Calculated properties

HSEsol gives a Ge dopant on an Al site in InAlS3 (R32, no. 155) (1 out of 6) (remark: doubtful) a net spin magnetization integrated over the cell of 0.500 Bohr magnetons and a maximum spin magnetic moment on a single atom of 0.107 Bohr magnetons.

PBE predicts that a neutral Ga vacancy (site 2 of 2) in defect chalcopyrite zinc gallium telluride (35-atom host supercell) has a net spin magnetization integrated over the cell of 1 Bohr magnetons and a maximum spin magnetic moment on a single atom of 0.192 Bohr magnetons.

optB88-vdW gives Mn substituting for Cd in CdS (I-4m2) (under +2% of biaxial strain in the (001) plane, 6.25% Mn) a net spin magnetization integrated over the cell of 5 Bohr magnetons and a maximum spin magnetic moment on a single atom of 4.489 Bohr magnetons.

r²SCAN gives a C dopant on a N site (next to 2 Al and 2 Ga) in ordered Ga0.2Al0.8N (Imm2, no. 44) (dopant: C, 20%) (remark: doubtful: the moment doesn't fit the electron count, so bands are partly filled on this k-mesh) a net spin magnetization integrated over the cell of 0.558 Bohr magnetons and a maximum spin magnetic moment on a single atom of 0.118 Bohr magnetons.